Simulation summary

When the Ru_Cu + C_i defect complex in Cu (space group No. 225) (cell with 108 lattice sites, defect–defect distance 4.08 Å, 1 bridging host atom, C 6-fold coordinated to Cu) is calculated with DFT-r2SCAN, the change in relaxation volume upon pair formation is 0.0 Å^3, the largest displacement among the host lattice atoms is 0.15 Å, the net Bader charge of ruthenium is -0.26 e, the closest Ru-Cu contact is 2.52 Å, the off-centre shift of ruthenium relative to its lattice site is 0.04 Å and the net Bader charge of carbon is -0.93 e.
We ran DFT-r2SCAN on the complex of substitutional Ru_Al with off-centre F_Al in Al (space group No. 225) (108-site supercell, pair separation 3.42 Å, lattice-site separation 2.82 Å, 1 common host neighbor, F coordinated by 3 Al) and found that its change in relaxation volume upon pair formation is 1.6 Å^3, its largest displacement among the host lattice atoms is 0.23 Å, its net Bader charge of ruthenium is -3.37 e, its closest Ru-Al contact is 2.61 Å, its off-centre shift of ruthenium relative to its lattice site is 0.20 Å and its net Bader charge of fluorine is -1.05 e.
We ran DFT-r2SCAN on the Al_Mo + N_i defect complex in Mo (space group No. 229) (108-site supercell, pair separation 1.83 Å, 4 common host neighbors, N coordinated by 5 Mo) and found that its change in relaxation volume upon pair formation is -2.4 Å^3, its largest displacement among the host lattice atoms is 0.27 Å, its net Bader charge of aluminum is 1.63 e, its closest Al-Mo contact is 2.61 Å, its off-centre shift of aluminum relative to its lattice site is 0.36 Å and its net Bader charge of nitrogen is -1.75 e.
We ran DFT-r2SCAN on the H-N interstitial pair in Ta (space group No. 229) (108-atom host supercell, solutes separated by 2.13 Å, 3 host atoms adjacent to both, 4 tantalum atoms around H and 6 around N) and found that its change in relaxation volume upon pair formation is 0.0 Å^3, its largest displacement among the host lattice atoms is 0.38 Å, its net Bader charge of hydrogen is -0.66 e, its closest H-Ta contact is 1.82 Å, its net Bader charge of nitrogen is -1.73 e and its closest N-Ta contact is 2.01 Å.